1. Hf4NiZn in P4/mcc, tetragonal: r2SCAN absorption of a small sphere in water (400 to 700 nm) 20 μm²/μm³, absorption of a small sphere in water (700 to 1350 nm) 5.0 μm²/μm³
2. Hf2Al3Ge3 in P-4m2, tetragonal: r2SCAN absorption of a small sphere in water (400 to 700 nm) 9.2 μm²/μm³, absorption of a small sphere in water (700 to 1350 nm) 4.2 μm²/μm³